r²SCAN run on Sr2AgGa [P4/mmm], (110) surface, 13.5 Å film finished: work function φ = 2.74 eV
GGA-PBEsol run on BaPdGe3, (100) film, about 9 Å thick, with Rh for the outermost Pd finished: work function φ = 3.72 eV